## Mo2CSi (P-6m2), (11-20) surface, 4.4 Å film
HISS results
calculated band gap: 0.00 eV

## La₂AgF₈ (C2/m, no. 12), (010) face, film 5.6 angstroms in thickness
HSE results
calculated band gap: 0.00 eV